BaAg3Al5 in Cmcm / r2SCAN / bulk modulus: 71 GPa
Zr2Te3 in R-3c / r2SCAN+rVV10 / bulk modulus: 60 GPa